First-principles data

La4O5Se (P-3m1) by DFT-r2SCAN → total magnetic moment per atom 0.00 μB/atom
AuSc15O40Se8 (P1) by DFT-r2SCAN → total magnetic moment per atom 0.00 μB/atom
Ag2Pd2Ru5Zr4Hf2 (I4/mmm) by DFT-r2SCAN → total magnetic moment per atom 0.00 μB/atom
Na7EuBe8SiO32As7 (C2) by PBE0 (remark: the magnetic order is undecided) → total magnetic moment per atom 0.12 μB/atom
Fe3Mn3Ge2 (P-6m2) by DFT-r2SCAN → total magnetic moment per atom 1.33 μB/atom
ordered Ba0.5Ca0.5O2 (P21/c) by DFT-r2SCAN → total magnetic moment per atom 0.00 μB/atom
Fe5Pt2 (I4/mmm) by DFT-r2SCAN (remark: the magnetic order is undecided) → total magnetic moment per atom 0.00 μB/atom
RhBiO3 (R-3) by HSE06+D3 → total magnetic moment per atom 0.00 μB/atom
HfCaN2 (P4/nmm) by DFT-r2SCAN → total magnetic moment per atom 0.00 μB/atom
MgRbBO3 (P213) by DFT-r2SCAN → total magnetic moment per atom 0.00 μB/atom
Ir16Si31 (I-43m) by DFT-r2SCAN → total magnetic moment per atom 0.00 μB/atom
RhNiTa2B2 (Pmn21) by DFT-r2SCAN → total magnetic moment per atom 0.00 μB/atom